DFT results

Within RPBE//rev-vdW-DF2, Ru(CH2C(CH)CH2) adsorbed on Al-terminated RuAl(100) precovered with 1.9 tmm per nm² (1.07 nm² cell, tmm: trimethylenemethane) (remark: the same calculation in rev-vdW-DF2 missed its lab check on clean surfaces) is found to have a formation energy (against Ru(s), CH4(g) and H2(g)) of 6.01 eV and a change in adsorption energy from the clean surface (positive if weaker) of 0.23 eV.
Al(CH3)Br on the (111) surface of molybdenum was studied in rev-vdW-DF2 (remark: this method missed its lab check), where its formation energy (against Al(s), HBr(g), CH4(g) and H2(g)) equals -3.18 eV.
Within DD-PBE0, one N atom replacing one O atom in amorphous In-Ga-Zn oxide (In:Ga:Zn atomic ratio 5:1:6) (site-averaged, Fermi level at the conduction band minimum (n-type limit), ½N2 and ½O2 references) (remark: a learned potential made the glass; not checked against measurements, and a related check on crystals missed) is found to have a formation energy (charge +1) of 5.49 eV and a formation energy (charge -1) of 3.86 eV.
ring fragment cyclo[C(CH2CH3)(SiI)CHCHCHCH] adsorbed on the Si-terminated NiSi2(111) facet was studied in optB88-vdW//rev-vdW-DF2 (remark: the same calculation in rev-vdW-DF2 missed its lab check), where its formation energy (against CH4(g), SiH4(g), HI(g) and H2(g)) equals 4.85 eV.
Within HISS, an O vacancy near the interface of amorphous Al2O3 on amorphous InGa3Zn2O8 (0.3 Å into the amorphous InGa3Zn2O8 from interface 1, at a site bonded to 1 Al + 1 Ga + 1 Zn, Fermi level at the VBM of amorphous InGa3Zn2O8, against O2 molecules) (remark: one site in one model; not converged with the cell's size; not checked against measurements) is found to have a formation energy (charge +1) of 0.92 eV.
one F atom replacing one O atom in amorphous In-Ga-Zn oxide (In:Ga:Zn atomic ratio 3:2:1) (on the oxygen site formerly bound to gallium at 1.88 Å, zinc at 1.98 Å and indium at 2.36 and 2.58 Å, Fermi energy at the conduction band edge, with respect to ½F2 and ½O2) was studied in DD-PBE0 (remark: a learned potential made the glass; not checked against measurements; one site in one model), where its formation energy (charge +1) equals -0.47 eV.
Within RPBE//rev-vdW-DF2, BH on the (0001) surface of ruthenium (remark: the same calculation in rev-vdW-DF2 missed its lab check) is found to have a formation energy (against BH3(g) and H2(g)) of -1.38 eV.
Within HSE06 (relaxed in HSE06), amorphous indium gallium oxide (In:Ga = 2:1 in atomic ratio) with interstitial fluorine (site of a threefold-coordinated fluoride anion at charge -1, F bound to Ga at 1.93 Å and In at 2.18 and 2.48 Å, E_F at the bottom of the conduction band, with respect to ½F2) (remark: a learned potential made the glass; not checked against measurements; one site in one model; includes a lasting rearrangement of the glass) is found to have a formation energy (charge -1) of -2.63 eV.
Within RPBE//rev-vdW-DF2, Al(CH3)2* on Al-terminated θ-CuAl2(001) with 21.9 Cu* per nm² already present (1.46 nm² surface supercell) (remark: the same calculation in rev-vdW-DF2 missed its lab check on clean surfaces; the surface itself rearranges; the layer rearranges into a lower form than its reference; an adsorbed state may be short-lived; the layer has a lower arrangement that the search missed; the layer is metastable) is found to have a formation energy (against Al(s), CH4(g) and H2(g)) of 0.71 eV and a change in adsorption energy from the clean surface (positive if weaker) of -0.68 eV.
Within r2SCAN+rVV10//rev-vdW-DF2, C* on Si-terminated tetragonal WSi2(112) (remark: the same calculation in rev-vdW-DF2 missed its lab check; the surface itself rearranges) is found to have a formation energy (against CH4(g) and H2(g)) of 2.36 eV.
one F atom replacing one O atom in amorphous In-Ga-Zn oxide (In:Ga:Zn atomic ratio 3:1:1) (O site with O–In bonds of 2.03, 2.06 and 2.09 Å before defect formation, ε_F at the CBM, μ = ½E(F2) and ½E(O2)) was studied in r2SCAN (remark: a learned potential made the glass; not checked against measurements; one site in one model), where its formation energy (charge +1) equals -1.78 eV.
the N-for-O substitution in amorphous Ga-Zn oxide with 1 Ga to every 2 Zn (oxygen position formerly bound to four zinc atoms at 1.95, 1.97, 2.00 and 2.02 Å, Fermi level at the bottom of the conduction band, relative to half a molecule each of N2 and O2) was studied in r2SCAN (remark: a learned potential made the glass; not checked against measurements, and a related check on crystals missed; one site in one model), where its formation energy (charge +1) equals 5.58 eV and its formation energy (charge -1) equals 3.95 eV.
Within RPBE//rev-vdW-DF2, cyclo[C(CH2CH3)(SiCl2)CHCHCHCH] adsorbed on Ni/Si-terminated NiSi(111) (remark: the same calculation in rev-vdW-DF2 missed its lab check) is found to have a formation energy (against CH4(g), SiH4(g), HCl(g) and H2(g)) of 6.14 eV.
the N-for-O substitution in amorphous In-Zn oxide with 1 In to every 3 Zn (fourfold oxygen site, bonds before substitution 1.93, 2.02 and 2.03 Å to Zn and 2.11 Å to In, ε_F at the CBM, ½N2 and ½O2 as references) was studied in DD-PBE0 (remark: a learned potential made the glass; not checked against measurements, and a related check on crystals missed; one site in one model), where its formation energy (charge +1) equals 5.33 eV and its formation energy (charge -1) equals 3.36 eV.
Within HSE06 (relaxed in HSE06), F interstitial in amorphous In-Ga-Zn-O (In:Ga:Zn = 1:4:1) (site where it relaxes to a fluoride ion in the -1 charge state, F coordinated to Ga (1.96 Å) and Zn (2.11 Å), Fermi level at the CBM, relative to ½F2) (remark: a learned potential made the glass; not checked against measurements; one site in one model) is found to have a formation energy (charge -1) of -3.07 eV.
Within RPBE//rev-vdW-DF2, SiN(ads) on PtSi(011) (b < a < c setting) with outermost Si layer (remark: the same calculation in rev-vdW-DF2 missed its lab check) is found to have a formation energy (against NH3(g), SiH4(g) and H2(g)) of 1.08 eV.
Within HISS, missing O atom near the interface of amorphous HfO2 with amorphous In2O3 (distance to interface 2 = 5.5 Å, in a-HfO2, Hf coordination number 4, E_F − E_VBM(a-In2O3) = 0, μ from the O2 molecule) (remark: one site in one model; a lower structure may be missing; not checked against measurements) is found to have a formation energy (charge +2) of -3.06 eV.
Within DD-PBE0, holes self-trapped as a peroxide in the +2 charge state in amorphous indium zinc oxide (In:Zn atomic ratio 2:1) (on atoms within a few Å of an O site at the top of the valence band, originally bonded to Zn at 1.89 Å, Zn at 1.90 Å, Zn at 1.94 Å, Zn at 2.02 Å, Fermi level at the conduction band minimum, against the perfect film) (remark: a learned potential made the glass; not checked against measurements, and a related check on crystals missed; one site in one model) is found to have a formation energy (charge +2) of 2.80 eV.
AlCpI adsorbed on Al/Rh-terminated RhAl(110) was studied in optB88-vdW//rev-vdW-DF2 (remark: the same calculation in rev-vdW-DF2 missed its lab check; some starts fell apart, so it may be short-lived), where its formation energy (against Al(s), CH4(g), HI(g) and H2(g)) equals 2.22 eV.
Al/Ir-terminated IrAl(110) with adsorbed AlFI was studied in r2SCAN+rVV10//rev-vdW-DF2 (remark: the same calculation in rev-vdW-DF2 missed its lab check; some starts fell apart, so it may be short-lived), where its formation energy (against Al(s), HF(g), HI(g) and H2(g)) equals -4.74 eV.
Within RPBE//rev-vdW-DF2, TaH2 on Si-terminated TaSi2(10-12) (remark: the same calculation in rev-vdW-DF2 missed its lab check; the surface itself rearranges) is found to have a formation energy (against Ta(s) and H2(g)) of -0.02 eV.
H_i in the interfacial region of SiO2 on Si(111) (5.3 Å into the amorphous SiO2 from interface 2, bonded to 1 O at charge +1, bonded to 1 Si at charge -1, Fermi level at the VBM of Si, against H2 molecules) was studied in HISS (remark: one site in one model; not checked against measurements), where its formation energy (charge +1) equals 0.74 eV, its formation energy (charge 0) equals 2.38 eV and its formation energy (charge -1) equals 3.54 eV.
Within HSE06, O_i in a-InGaZnO4 (quench rate 3 K/ps) (at a site where it rests at charge 0 as a peroxide ion, with O bonded to Ga at 2.04 Å, Zn at 2.13 Å, In at 2.27 Å, and O bonded to In at 2.16 Å, In at 2.20 Å, Fermi level at the conduction band minimum, against ½O2) (remark: a learned potential made the glass; not checked against measurements, and a related check on crystals missed; a single hole may be bound too weakly; one site in one model) is found to have a formation energy (charge -1) of 0.47 eV.
Within optB88-vdW//rev-vdW-DF2, Co/Si-terminated CoSi(100) with adsorbed SiClI2 (remark: the same calculation in rev-vdW-DF2 missed its lab check) is found to have a formation energy (against HCl(g), SiH4(g), HI(g) and H2(g)) of -4.68 eV.
Within RPBE//rev-vdW-DF2, N/Ti-terminated TiN(100) with adsorbed CH2N (remark: the same calculation in rev-vdW-DF2 missed its lab check) is found to have a formation energy (against CH4(g), NH3(g) and H2(g)) of 2.28 eV.
Within r2SCAN, molecular O2 at an interstitial site in a-In-Ga-O (In:Ga atomic ratio 1:5) (at a void-edge site hosting molecular O2 (S = 1) at q = 0, neither O coordinated to a metal, E_F = E_C, O2 gas reference) (remark: a learned potential made the glass; not checked against measurements, and a related check on crystals missed; without dispersion; one site in one model) is found to have a formation energy (charge 0) of 0.78 eV.
PO adsorbed on Ir(211) was studied in r2SCAN+rVV10//rev-vdW-DF2 (remark: the same calculation in rev-vdW-DF2 missed its lab check), where its formation energy (against H2O(g), PH3(g) and H2(g)) equals -2.91 eV.
O interstitial in amorphous In-Ga-Zn-O (In:Ga:Zn = 1:3:2) (site geometry at q = 0: peroxide, O(1)–Ga 1.87 Å, O(1)–Zn 2.06, 2.44 Å, O(2)–Zn 1.94, 1.99 Å, E_F = E_C, ½O2 reference) was studied in HISS (remark: a learned potential made the glass; not checked against measurements, and a related check on crystals missed; one site in one model), where its formation energy (charge 0) equals 1.02 eV and its formation energy (charge -2) equals -1.95 eV.
the adsorbed Ta(NH2)Cl5 species on the N-terminated (10-11) facet of ε-phase TaN was studied in r2SCAN+rVV10//rev-vdW-DF2 (remark: the same calculation in rev-vdW-DF2 missed its lab check; some starts fell apart, so it may be short-lived), where its formation energy (against Ta(s), HCl(g), NH3(g) and H2(g)) equals -8.17 eV.
fluorine substituting for oxygen in amorphous Ga2O3 (O site with O–Ga bonds of 1.83, 1.93 and 1.95 Å before defect formation, ε_F at the CBM, μ = ½E(F2) and ½E(O2)) was studied in HISS (remark: a learned potential made the glass; not checked against measurements; one site in one model), where its formation energy (charge +1) equals 0.81 eV and its formation energy (charge -1) equals 0.78 eV.
MoF adsorbed on Mo/N-terminated β-Mo2N(001) was studied in rev-vdW-DF2 (remark: this method missed its lab check), where its formation energy (against Mo(s), HF(g) and H2(g)) equals -0.13 eV.
Within rev-vdW-DF2, SiCl2N(C(CH3)(NCH3))(CH3) adsorbed on Ru/Si-terminated CsCl-type RuSi(110) (remark: this method missed its lab check) is found to have a formation energy (against CH4(g), NH3(g), SiH4(g), HCl(g) and H2(g)) of 0.28 eV.